Relaxed structures from a DFT study of a free-standing (-111) film of 6 cation layers cut from monoclinic (P21/c) ZrO2; 2×1 cell, bare, doped with 2 Al for Zr and 1 O vacancy per 89 Å² cell

They can include metastable forms, forms that only their symmetry keeps from distorting, and reference structures, such as a clean host or a free molecule. Many lattices were held, and may come from another functional. Learned potentials proposed many of the starting structures, and made any amorphous part.

A film (2 Al, 95 O and 46 Zr atoms), relaxed in r2SCAN+rVV10:
143
Lattice="13.5194 0 0 3.2553 6.5656 0 0 0 32.2" pbc="T T F"
O 8.552 4.379 6.988
O 15.313 4.379 6.989
O 5.566 3.507 7.423
O 12.326 3.506 7.422
O 0.294 0.146 7.526
O 7.052 0.148 7.525
O 3.397 2.329 7.874
O 10.156 2.329 7.872
Zr 3.564 4.461 7.872
Zr 10.322 4.46 7.871
Zr 5.41 1.551 8.144
Zr 12.17 1.55 8.142
O 7.292 6.519 8.176
O 14.051 6.519 8.173
Zr 2.08 0.842 8.423
Zr 8.837 0.843 8.421
Zr 7.181 4.45 8.417
Zr 13.941 4.45 8.415
O 7.372 2.29 8.934
O 14.133 2.289 8.933
O 5.176 5.413 9.135
O 11.934 5.414 9.13
O 2.382 4.54 9.487
O 9.14 4.538 9.486
O 5.152 1.871 10.114
O 11.913 1.868 10.11
O 2.365 1.124 10.5
O 9.123 1.124 10.498
O 6.925 4.245 10.721
O 13.685 4.244 10.718
Zr 13.894 2.053 11.049
Zr 7.133 2.052 11.053
O 3.43 6.56 11.159
O 10.186 6.559 11.152
Zr 5.403 5.624 11.279
Zr 12.161 5.623 11.274
Zr 8.878 5 11.472
Zr 15.641 5 11.472
O 4.096 4.083 11.639
O 10.852 4.083 11.634
Zr 3.871 2.05 11.748
Zr 10.626 2.051 11.743
O 7.367 6.417 12.047
O 14.129 6.417 12.041
O 1.898 2.957 12.258
O 8.654 2.958 12.26
O 5.824 2.145 12.634
O 12.582 2.153 12.626
O 5.177 6.119 13.303
O 11.933 6.119 13.291
O 9.113 5.274 13.675
O 15.881 5.273 13.678
O 3.638 1.835 13.894
O 10.395 1.834 13.885
Zr 7.135 6.186 14.208
Zr 13.89 6.189 14.197
O 6.92 4.139 14.292
O 13.684 4.141 14.283
Zr 2.13 3.255 14.464
Zr 8.884 3.255 14.471
Zr 5.615 2.584 14.65
Zr 12.371 2.596 14.633
O 7.59 1.696 14.819
O 14.35 1.7 14.811
Zr 3.874 6.215 14.879
Zr 10.625 6.212 14.873
O 4.111 4.007 15.212
O 10.858 4.006 15.198
O 5.385 0.566 15.425
O 12.155 0.573 15.403
O 5.843 6.272 15.807
O 12.596 6.262 15.783
O 1.915 3.752 16.454
O 8.654 3.771 16.459
O 12.62 2.91 16.836
O 5.853 2.883 16.852
O 3.635 6.025 17.048
O 10.395 6.012 17.027
O 10.422 1.757 17.341
O 3.663 1.749 17.441
Zr 3.878 3.8 17.373
Zr 10.617 3.812 17.369
Zr 12.389 0.881 17.602
Zr 5.637 0.844 17.674
Zr 2.359 0.21 17.781
Zr 9.102 0.244 17.753
Zr 14.136 3.858 18.028
O 7.59 5.868 18.046
O 14.351 5.904 17.98
Zr 7.363 3.797 18.061
O 0.848 1.647 18.358
O 7.588 1.627 18.363
O 5.366 4.756 18.587
O 12.159 4.771 18.555
O 9.329 3.735 18.953
O 2.577 3.89 18.961
O 12.156 1.439 19.599
O 5.393 1.47 19.64
O 9.39 0.577 19.904
O 2.572 0.528 19.983
O 10.239 5.956 20.081
O 7.133 3.654 20.233
O 13.898 3.709 20.2
Zr 14.143 1.476 20.494
Zr 7.38 1.342 20.57
O 3.589 6.015 20.618
Zr 5.607 5.065 20.749
Zr 12.35 5.131 20.663
Zr 9.071 4.495 20.901
Zr 2.306 4.438 20.953
Zr 4.065 1.478 21.189
Zr 10.844 1.517 21.166
O 4.28 3.56 21.177
O 11.081 3.639 21.188
O 7.541 5.86 21.551
O 14.323 5.901 21.576
O 2.124 2.385 21.725
O 8.913 2.421 21.72
O 12.852 1.807 22.092
O 11.505 6.326 22.148
O 6.063 1.612 22.158
O 5.293 5.607 22.73
O 9.325 4.706 23.05
O 2.308 4.542 23.161
O 10.662 1.19 23.301
O 3.778 1.309 23.324
Al 14.507 5.91 23.46
Al 2.586 2.736 23.606
Zr 9.186 2.676 23.782
Zr 7.293 5.699 23.804
Zr 11.073 5.688 23.941
Zr 12.647 2.174 24.034
O 13.03 5.098 24.037
Zr 5.816 1.979 24.089
O 7.21 3.585 24.063
Zr 4.14 5.428 24.318
O 14.575 2.294 24.372
O 12.661 0.128 24.491
O 7.951 1.159 24.49
O 4.161 3.399 24.547
O 10.969 3.428 24.604
O 5.654 0.054 24.724
O 5.837 5.811 25.212

A film (2 Al, 95 O and 46 Zr atoms), relaxed in r2SCAN+rVV10:
143
Lattice="13.5194 0 0 3.2553 6.5656 0 0 0 32" pbc="T T F"
O 8.566 4.341 7.014
O 15.326 4.34 7.014
O 5.581 3.468 7.448
O 12.34 3.468 7.448
O 0.308 0.106 7.547
O 7.068 0.107 7.547
O 3.411 2.287 7.887
O 10.17 2.287 7.886
Zr 3.577 4.42 7.895
Zr 10.338 4.42 7.895
Zr 5.425 1.51 8.165
Zr 12.184 1.51 8.163
O 7.308 6.479 8.203
O 14.066 6.48 8.201
Zr 2.094 0.803 8.443
Zr 8.852 0.803 8.444
Zr 7.196 4.41 8.441
Zr 13.955 4.411 8.441
O 7.387 2.249 8.957
O 14.147 2.249 8.955
O 5.189 5.375 9.157
O 11.948 5.375 9.158
O 2.397 4.496 9.512
O 9.157 4.493 9.512
O 5.165 1.836 10.134
O 11.924 1.834 10.131
O 2.378 1.086 10.52
O 9.137 1.088 10.521
O 6.939 4.207 10.742
O 13.699 4.208 10.742
Zr 7.148 2.015 11.074
Zr 13.907 2.015 11.069
O 3.442 6.522 11.179
O 10.201 6.522 11.176
Zr 5.417 5.586 11.299
Zr 12.175 5.587 11.301
Zr 8.893 4.962 11.498
Zr 15.652 4.963 11.498
O 4.109 4.047 11.666
O 10.868 4.048 11.666
Zr 3.881 2.014 11.767
Zr 10.637 2.015 11.767
O 7.382 6.38 12.067
O 14.138 6.38 12.069
O 1.91 2.92 12.278
O 8.667 2.922 12.282
O 12.594 2.112 12.644
O 5.836 2.108 12.653
O 5.193 6.085 13.322
O 11.943 6.088 13.324
O 9.13 5.243 13.702
O 15.891 5.238 13.7
O 3.652 1.797 13.914
O 10.408 1.804 13.91
Zr 7.152 6.153 14.227
Zr 13.895 6.155 14.23
O 6.933 4.106 14.307
O 13.693 4.108 14.298
Zr 2.141 3.22 14.488
Zr 8.897 3.225 14.501
Zr 12.384 2.563 14.647
Zr 5.63 2.551 14.661
O 0.84 1.663 14.827
O 7.602 1.664 14.839
Zr 3.888 6.178 14.893
Zr 10.645 6.181 14.911
O 4.127 3.971 15.224
O 10.873 3.975 15.229
O 12.164 0.541 15.421
O 5.403 0.535 15.451
O 5.86 6.233 15.825
O 12.608 6.228 15.829
O 1.924 3.723 16.468
O 8.666 3.738 16.482
O 12.629 2.874 16.844
O 5.871 2.857 16.872
O 3.65 5.98 17.059
O 10.408 5.982 17.076
O 10.426 1.72 17.397
Zr 3.893 3.774 17.382
Zr 10.654 3.774 17.391
O 3.683 1.716 17.459
Zr 12.399 0.842 17.606
Zr 5.651 0.824 17.681
Zr 2.376 0.172 17.798
Zr 9.116 0.179 17.83
Zr 14.122 3.824 18.049
O 14.371 5.863 18.012
Zr 7.365 3.777 18.08
O 7.613 5.841 18.064
O 0.868 1.604 18.346
O 7.603 1.597 18.418
O 5.381 4.728 18.624
O 12.163 4.723 18.611
O 9.333 3.735 18.958
O 2.598 3.837 18.96
O 12.178 1.422 19.579
O 5.419 1.415 19.671
O 2.604 0.496 19.997
O 9.382 0.53 19.984
O 13.926 3.657 20.196
O 7.131 3.65 20.265
O 10.312 5.935 20.3
Zr 14.167 1.444 20.487
Zr 7.418 1.34 20.615
O 3.647 5.958 20.632
Zr 5.593 5.066 20.822
Zr 2.298 4.405 20.914
Zr 9.101 4.427 20.867
Zr 12.396 5.056 20.908
Zr 4.085 1.492 21.183
Zr 10.882 1.481 21.152
O 4.303 3.539 21.179
O 11.046 3.557 21.152
O 7.556 5.863 21.541
O 14.417 5.947 21.506
O 2.149 2.325 21.726
O 8.897 2.424 21.783
O 12.881 1.606 22.044
O 6.073 1.656 22.21
O 11.664 6.35 22.39
O 13.111 4.202 22.86
O 2.436 4.434 23.036
O 9.305 4.756 23.025
O 5.354 5.559 22.971
O 3.799 1.274 23.388
O 10.75 1.35 23.358
Al 2.633 2.683 23.619
Zr 7.497 5.703 23.601
Zr 14.351 5.845 23.686
Zr 12.766 2.488 23.842
Zr 9.222 2.765 23.831
Al 3.852 5.187 23.875
Zr 5.845 2.097 24.126
O 7.204 3.787 24.232
Zr 11.037 5.81 24.172
O 16.215 6.447 24.442
O 7.86 1.392 24.549
O 14.632 2.456 24.461
O 4.204 3.497 24.489
O 10.952 3.597 24.648
O 5.705 0.078 24.748
O 12.872 5.788 24.986

A film (2 Al, 95 O and 46 Zr atoms), relaxed in r2SCAN+rVV10:
143
Lattice="13.5194 0 0 3.2553 6.5656 0 0 0 32.3" pbc="T T F"
O 8.548 4.431 7.014
O 15.308 4.431 7.015
O 5.562 3.561 7.451
O 12.321 3.561 7.451
O 0.288 0.204 7.554
O 7.048 0.203 7.554
O 3.391 2.388 7.912
O 10.151 2.388 7.912
Zr 3.558 4.518 7.9
Zr 10.318 4.518 7.899
O 4.028 0.01 8.189
O 10.788 0.01 8.189
Zr 5.405 1.606 8.172
Zr 12.164 1.607 8.172
Zr 7.177 4.507 8.442
Zr 13.936 4.507 8.443
Zr 2.073 0.897 8.451
Zr 8.833 0.897 8.451
O 7.368 2.345 8.964
O 14.128 2.346 8.965
O 5.17 5.47 9.161
O 11.93 5.469 9.162
O 2.372 4.608 9.513
O 9.132 4.608 9.512
O 5.148 1.915 10.142
O 11.908 1.915 10.142
O 2.36 1.176 10.529
O 9.12 1.176 10.529
O 6.921 4.3 10.748
O 13.681 4.301 10.749
Zr 7.128 2.107 11.08
Zr 13.888 2.107 11.08
O 0.17 0.05 11.198
O 6.93 0.05 11.198
Zr 5.398 5.677 11.306
Zr 12.158 5.678 11.307
Zr 8.876 5.052 11.502
Zr 15.635 5.052 11.504
O 4.085 4.136 11.652
O 10.846 4.136 11.652
Zr 3.863 2.105 11.776
Zr 10.623 2.105 11.776
O 7.365 6.469 12.078
O 14.125 6.47 12.081
O 1.891 3.011 12.289
O 8.651 3.011 12.287
O 5.815 2.218 12.656
O 12.575 2.219 12.657
O 5.173 6.147 13.331
O 11.933 6.148 13.334
O 9.116 5.318 13.71
O 15.875 5.317 13.713
O 3.633 1.885 13.92
O 10.393 1.887 13.92
Zr 7.131 6.235 14.231
Zr 13.886 6.237 14.236
O 6.921 4.192 14.344
O 13.682 4.194 14.344
Zr 2.124 3.302 14.506
Zr 8.885 3.303 14.506
Zr 5.613 2.635 14.672
Zr 12.371 2.64 14.67
O 7.581 1.741 14.817
O 14.34 1.74 14.821
Zr 3.871 6.258 14.913
Zr 10.629 6.261 14.916
O 10.865 4.055 15.249
O 4.106 4.047 15.253
O 5.385 0.614 15.444
O 12.147 0.618 15.443
O 5.832 6.34 15.823
O 12.592 6.348 15.831
O 1.908 3.763 16.501
O 8.668 3.757 16.499
O 5.862 2.913 16.883
O 12.621 2.932 16.879
O 3.635 6.044 17.081
O 10.394 6.057 17.08
Zr 3.866 3.832 17.416
Zr 10.634 3.848 17.416
O 3.663 1.787 17.5
O 10.425 1.8 17.482
Zr 12.391 0.908 17.65
Zr 5.632 0.898 17.668
Zr 2.361 0.223 17.81
Zr 9.124 0.246 17.823
O 7.58 5.902 17.986
O 14.348 5.917 17.995
Zr 7.38 3.858 18.093
Zr 14.13 3.876 18.092
O 0.856 1.657 18.385
O 7.615 1.653 18.419
O 5.384 4.762 18.619
O 12.15 4.8 18.611
O 2.564 3.923 19.007
O 9.331 3.944 18.995
O 12.173 1.389 19.645
O 5.428 1.348 19.673
O 2.597 0.486 20.006
O 9.373 0.558 20.046
O 7.143 3.632 20.268
O 13.901 3.679 20.263
Zr 14.165 1.423 20.518
Zr 7.406 1.448 20.568
O 3.63 5.948 20.647
O 10.414 5.99 20.658
Zr 5.603 5.036 20.808
Zr 12.394 5.101 20.822
Zr 2.319 4.401 21.03
Zr 9.107 4.429 21.032
O 11.093 3.536 21.11
Zr 4.083 1.421 21.232
O 4.292 3.495 21.184
Zr 10.923 1.507 21.264
O 7.529 5.801 21.614
O 14.378 5.895 21.6
O 2.14 2.316 21.739
O 8.927 2.35 21.848
O 12.901 1.578 22.106
O 6.072 1.581 22.192
O 5.264 5.5 22.803
O 12.182 5.509 22.82
O 9.393 4.688 23.089
O 2.224 4.374 23.261
O 3.748 1.226 23.353
O 10.898 1.393 23.576
Al 2.481 2.581 23.651
Zr 14.14 5.77 23.813
Al 12.906 1.527 23.856
Zr 7.264 5.674 23.867
Zr 9.144 2.744 24.015
Zr 5.833 1.925 24.127
O 7.17 3.587 24.083
O 14.438 2.171 24.327
Zr 4.163 5.246 24.429
O 7.858 1.174 24.521
Zr 10.891 5.564 24.46
O 4.134 3.248 24.644
O 16.034 6.515 24.633
O 5.63 0.003 24.826
O 10.31 3.771 25.239
O 12.849 5.465 25.204
O 5.843 5.751 25.286

A film (2 Al, 95 O and 46 Zr atoms), relaxed in r2SCAN+rVV10:
143
Lattice="13.5194 0 0 3.2553 6.5656 0 0 0 32.2" pbc="T T F"
O 8.56 4.435 6.996
O 15.32 4.432 6.991
O 5.574 3.564 7.429
O 12.332 3.566 7.432
O 0.3 0.208 7.531
O 7.059 0.211 7.531
O 3.403 2.395 7.897
O 10.161 2.396 7.897
Zr 3.571 4.523 7.875
Zr 10.328 4.524 7.881
O 4.037 0.015 8.161
O 10.795 0.015 8.158
Zr 5.417 1.61 8.151
Zr 12.173 1.611 8.152
Zr 2.086 0.901 8.428
Zr 8.844 0.904 8.428
Zr 7.188 4.513 8.422
Zr 13.948 4.513 8.418
O 14.139 2.349 8.945
O 7.382 2.352 8.946
O 5.182 5.472 9.138
O 11.938 5.477 9.138
O 2.382 4.626 9.485
O 9.14 4.625 9.493
O 5.165 1.907 10.122
O 11.916 1.907 10.122
O 2.374 1.172 10.506
O 9.131 1.178 10.509
O 6.935 4.305 10.729
O 13.692 4.306 10.722
Zr 7.145 2.111 11.062
Zr 13.895 2.108 11.056
O 0.185 0.056 11.198
O 6.943 0.057 11.2
Zr 5.413 5.678 11.283
Zr 12.169 5.68 11.281
Zr 8.889 5.05 11.49
Zr 15.649 5.051 11.477
O 4.094 4.135 11.607
O 10.852 4.137 11.612
Zr 3.876 2.107 11.75
Zr 10.627 2.112 11.764
O 7.383 6.472 12.068
O 14.138 6.471 12.063
O 1.901 3.011 12.254
O 8.661 3.014 12.277
O 12.576 2.248 12.628
O 5.828 2.251 12.634
O 5.199 6.1 13.315
O 11.948 6.111 13.312
O 9.131 5.308 13.708
O 15.89 5.294 13.687
O 3.648 1.884 13.889
O 10.404 1.883 13.906
Zr 7.144 6.239 14.218
Zr 13.901 6.222 14.204
O 6.95 4.201 14.381
O 13.695 4.189 14.376
Zr 2.14 3.285 14.475
Zr 8.896 3.303 14.535
Zr 5.641 2.641 14.648
Zr 12.381 2.619 14.65
O 14.337 1.719 14.725
O 7.59 1.729 14.773
Zr 3.892 6.25 14.886
Zr 10.649 6.251 14.892
O 4.137 4.038 15.235
O 10.88 4.035 15.261
O 5.4 0.632 15.42
O 12.161 0.588 15.412
O 5.836 6.416 15.802
O 12.595 6.387 15.788
O 1.956 3.628 16.474
O 8.683 3.673 16.542
O 12.642 2.825 16.86
O 5.89 2.92 16.903
O 3.666 6.005 17.045
O 10.415 6.048 17.058
Zr 3.923 3.815 17.387
Zr 10.602 3.772 17.425
Zr 12.417 0.823 17.615
Zr 5.67 0.905 17.604
O 10.454 1.737 17.58
O 3.701 1.787 17.63
Zr 2.421 0.169 17.827
Zr 9.127 0.179 17.788
O 14.326 5.833 17.849
O 7.608 5.88 17.815
Zr 14.144 3.804 18.029
Zr 7.413 3.911 18.249
O 0.92 1.574 18.42
O 7.628 1.638 18.485
O 12.149 4.712 18.543
O 5.385 4.757 18.685
O 2.564 4.022 18.927
O 9.347 3.893 19.038
O 5.463 1.146 19.639
O 12.252 1.092 19.638
O 9.336 0.307 20.008
O 2.703 0.332 20.12
O 13.896 3.545 20.156
O 7.28 4.256 20.392
Zr 7.369 1.149 20.54
Zr 0.69 1.322 20.512
Zr 12.361 4.862 20.744
Al 5.534 4.994 20.678
O 10.324 5.77 20.719
O 3.772 5.904 20.825
O 4.379 3.505 20.915
Al 9.237 4.181 20.878
Zr 2.369 4.411 20.911
O 11.003 3.356 20.997
Zr 10.858 1.314 21.133
Zr 4.153 1.556 21.111
O 8.866 2.291 21.542
O 14.37 5.702 21.546
O 2.178 2.376 21.672
O 6.073 1.704 22.062
O 12.834 1.665 22.071
O 5.689 5.244 22.566
O 12.205 5.186 22.744
O 9.046 4.563 22.761
O 2.575 4.505 23.091
O 3.924 0.962 23.151
O 10.605 1.095 23.234
Zr 9.098 2.59 23.599
Zr 2.441 2.519 23.752
Zr 14.097 5.481 23.799
O 7.841 0.966 23.928
Zr 7.318 5.397 23.896
O 1.106 0.979 23.988
Zr 5.858 1.772 24.042
Zr 12.581 1.855 24.007
Zr 4.231 5.504 24.042
O 14.053 3.402 24.236
Zr 10.958 5.463 24.285
O 7.296 3.36 24.366
O 10.856 3.311 24.529
O 4.247 3.138 24.568
O 15.719 6.491 24.702
O 8.978 6.388 24.799
O 5.832 5.563 25.173
O 12.667 5.649 25.209

A film (2 Al, 95 O and 46 Zr atoms), relaxed in r2SCAN+rVV10:
143
Lattice="13.5194 0 0 3.2553 6.5656 0 0 0 32.2" pbc="T T F"
O 8.54 4.454 6.98
O 15.304 4.453 6.979
O 5.553 3.592 7.418
O 12.314 3.589 7.414
O 0.282 0.236 7.518
O 7.038 0.24 7.517
O 3.385 2.429 7.908
O 10.143 2.43 7.904
Zr 3.552 4.553 7.868
Zr 10.308 4.552 7.864
O 4.012 0.043 8.123
O 10.769 0.043 8.115
Zr 5.394 1.639 8.14
Zr 12.155 1.637 8.134
Zr 2.066 0.927 8.417
Zr 8.824 0.928 8.414
Zr 7.167 4.543 8.407
Zr 13.929 4.541 8.401
O 7.361 2.379 8.936
O 14.122 2.378 8.931
O 5.164 5.502 9.13
O 11.922 5.502 9.122
O 2.356 4.674 9.473
O 9.115 4.672 9.472
O 5.145 1.918 10.114
O 11.905 1.915 10.106
O 2.355 1.198 10.498
O 9.114 1.195 10.496
O 6.914 4.332 10.717
O 13.673 4.328 10.71
Zr 7.121 2.133 11.046
Zr 13.884 2.134 11.044
O 0.172 0.081 11.203
O 6.926 0.082 11.197
Zr 5.391 5.706 11.284
Zr 12.153 5.699 11.27
Zr 8.867 5.078 11.469
Zr 15.633 5.073 11.472
O 4.075 4.156 11.584
O 10.828 4.156 11.582
Zr 3.855 2.133 11.747
Zr 10.617 2.129 11.738
O 7.356 6.496 12.065
O 14.129 6.49 12.054
O 1.885 3.037 12.25
O 8.643 3.037 12.252
O 5.804 2.282 12.622
O 12.561 2.281 12.609
O 5.173 6.104 13.326
O 11.943 6.119 13.297
O 9.107 5.322 13.684
O 15.884 5.314 13.695
O 3.632 1.913 13.889
O 10.391 1.894 13.878
Zr 7.114 6.249 14.214
Zr 13.897 6.244 14.202
O 6.923 4.216 14.393
O 13.689 4.209 14.375
Zr 2.119 3.314 14.494
Zr 8.887 3.311 14.47
Zr 5.615 2.642 14.642
Zr 12.377 2.628 14.633
O 7.566 1.743 14.723
O 14.327 1.737 14.705
Zr 3.867 6.278 14.915
Zr 10.631 6.273 14.866
O 10.877 4.055 15.21
O 4.119 4.055 15.275
O 5.375 0.631 15.413
O 12.149 0.618 15.415
O 12.581 6.411 15.776
O 5.822 6.462 15.814
O 1.921 3.633 16.503
O 8.688 3.668 16.475
O 12.644 2.873 16.84
O 5.886 2.859 16.89
O 10.393 6.047 17.011
O 3.642 6.07 17.084
Zr 3.861 3.813 17.401
Zr 10.671 3.824 17.355
O 10.445 1.787 17.522
Zr 5.659 0.845 17.63
Zr 12.373 0.909 17.695
O 3.708 1.789 17.683
Zr 2.356 0.218 17.835
Zr 9.163 0.18 17.779
O 7.564 5.857 17.866
O 14.358 5.882 17.859
Zr 7.406 3.825 18.059
Zr 14.081 3.872 18.098
O 7.701 1.592 18.437
O 14.332 1.657 18.506
O 12.16 4.777 18.476
O 5.397 4.76 18.578
O 9.384 4.018 18.944
O 2.518 4.026 18.959
O 5.611 0.959 19.687
O 12.076 1.296 19.71
O 2.639 0.443 20.018
O 9.509 0.388 20.131
O 7.192 3.535 20.205
O 13.762 3.816 20.265
Zr 7.563 1.309 20.515
Zr 14.032 1.441 20.586
Zr 5.669 4.986 20.766
O 10.756 5.717 20.754
O 3.702 5.983 20.794
O 4.325 3.407 20.901
Zr 2.343 4.408 20.948
Zr 9.152 4.496 20.92
Al 12.698 5.263 20.884
Zr 4.177 1.387 21.121
Al 10.979 1.091 21.214
O 9.442 2.455 21.509
O 7.632 5.724 21.515
O 14.478 5.852 21.549
O 2.107 2.376 21.678
O 6.173 1.662 22.038
O 12.575 1.842 22.023
O 12.353 5.052 22.657
O 5.502 5.119 22.783
O 9.386 4.55 23.042
O 2.595 4.509 23.113
O 3.936 1.093 23.196
O 10.645 0.984 23.277
Zr 9.315 2.527 23.658
O 1.081 0.931 23.826
Zr 2.443 2.526 23.768
Zr 7.388 5.472 23.833
Zr 14.164 5.457 23.828
O 7.94 0.97 23.864
Zr 5.922 1.848 24.012
Zr 12.611 1.823 24.028
O 7.379 3.401 24.214
Zr 11.046 5.485 24.167
O 14.103 3.351 24.317
Zr 4.228 5.465 24.317
O 11.021 3.198 24.62
O 4.261 3.203 24.663
O 9.034 6.492 24.743
O 15.781 6.456 24.818
O 12.712 5.613 25.179
O 5.984 5.706 25.221

A film (2 Al, 95 O and 46 Zr atoms), relaxed in r2SCAN+rVV10:
143
Lattice="13.5194 0 0 3.2553 6.5656 0 0 0 32.2" pbc="T T F"
O 8.53 4.471 6.99
O 15.289 4.472 6.992
O 5.542 3.606 7.429
O 12.302 3.606 7.428
O 0.268 0.254 7.53
O 7.028 0.255 7.53
O 3.372 2.444 7.912
O 10.132 2.444 7.916
Zr 3.538 4.568 7.878
Zr 10.299 4.568 7.875
O 4.001 0.058 8.141
O 10.76 0.059 8.142
Zr 5.384 1.654 8.152
Zr 12.144 1.653 8.151
Zr 2.054 0.944 8.427
Zr 8.813 0.944 8.431
Zr 7.157 4.557 8.416
Zr 13.916 4.557 8.418
O 7.349 2.394 8.95
O 14.11 2.394 8.946
O 5.15 5.519 9.137
O 11.91 5.517 9.136
O 2.345 4.682 9.485
O 9.104 4.686 9.482
O 5.131 1.937 10.125
O 11.895 1.932 10.124
O 2.342 1.214 10.509
O 9.101 1.211 10.512
O 6.902 4.347 10.724
O 13.662 4.343 10.727
Zr 7.102 2.149 11.063
Zr 13.873 2.149 11.06
O 0.156 0.096 11.213
O 6.914 0.097 11.209
Zr 5.379 5.72 11.285
Zr 12.139 5.717 11.286
Zr 8.857 5.09 11.475
Zr 15.619 5.085 11.484
O 4.06 4.173 11.593
O 10.816 4.17 11.591
Zr 10.607 2.146 11.754
Zr 3.843 2.151 11.76
O 7.351 6.511 12.066
O 14.113 6.506 12.069
O 1.872 3.049 12.273
O 8.629 3.053 12.262
O 5.785 2.301 12.638
O 12.556 2.3 12.633
O 5.168 6.126 13.32
O 11.924 6.119 13.314
O 9.097 5.337 13.696
O 15.864 5.321 13.696
O 3.615 1.918 13.9
O 10.377 1.913 13.89
Zr 7.121 6.262 14.206
Zr 13.872 6.257 14.211
O 6.909 4.231 14.394
O 13.686 4.224 14.425
Zr 2.118 3.321 14.52
Zr 8.867 3.321 14.476
O 7.541 1.761 14.733
Zr 12.373 2.644 14.655
Zr 5.582 2.667 14.672
O 14.325 1.747 14.752
Zr 3.852 6.266 14.892
Zr 10.605 6.297 14.895
O 10.867 4.064 15.239
O 4.088 4.07 15.276
O 5.356 0.649 15.433
O 12.136 0.631 15.408
O 5.815 6.435 15.8
O 12.556 6.464 15.778
O 1.936 3.648 16.548
O 8.673 3.658 16.481
O 5.837 2.92 16.902
O 12.635 2.879 16.888
O 3.633 6.041 17.045
O 10.367 6.065 17.035
Zr 10.642 3.828 17.369
Zr 3.807 3.853 17.5
O 3.667 1.804 17.592
O 10.45 1.804 17.615
Zr 5.609 0.904 17.678
Zr 12.406 0.868 17.658
Zr 2.378 0.223 17.769
Zr 9.115 0.231 17.78
O 14.305 5.883 17.825
O 7.558 5.882 17.908
Zr 7.37 3.848 18.06
Zr 14.129 3.866 18.117
O 0.936 1.59 18.434
O 7.578 1.624 18.427
O 12.119 4.814 18.536
O 5.38 4.803 18.642
O 9.313 4.018 18.928
O 2.54 4.127 19.125
O 12.296 1.05 19.662
O 5.365 1.222 19.708
O 9.361 0.446 19.996
O 13.665 3.441 20.08
O 7.136 3.596 20.201
O 2.749 0.545 20.254
Zr 7.368 1.372 20.525
Zr 0.746 1.458 20.557
Zr 12.417 4.948 20.741
Zr 5.769 5.144 20.767
O 3.797 5.792 20.815
O 10.446 5.923 20.781
O 11.057 3.366 20.944
Zr 9.164 4.297 20.95
Al 2.38 4.612 20.993
Zr 10.926 1.313 21.143
Al 4.384 0.941 21.23
O 14.421 5.618 21.399
O 2.252 2.786 21.48
O 7.725 5.721 21.512
O 8.886 2.287 21.738
O 5.929 1.765 22.011
O 12.853 1.68 22.064
O 5.528 4.948 22.742
O 12.263 5.19 22.761
O 3.819 1.036 23.025
O 2.633 4.673 23.025
O 9.367 4.49 23.139
O 10.688 1.03 23.233
Zr 2.491 2.592 23.525
O 1.161 0.961 23.788
Zr 9.218 2.51 23.809
Zr 7.362 5.448 23.845
Zr 14.172 5.461 23.785
O 7.851 0.957 24.016
Zr 12.665 1.844 24.037
Zr 5.821 1.871 24.01
O 14.128 3.396 24.182
Zr 4.2 5.528 24.235
O 7.326 3.379 24.302
Zr 11.015 5.479 24.308
O 4.216 3.176 24.568
O 11.034 3.173 24.675
O 8.915 6.52 24.756
O 15.797 6.505 24.82
O 12.761 5.626 25.21
O 5.941 5.674 25.187
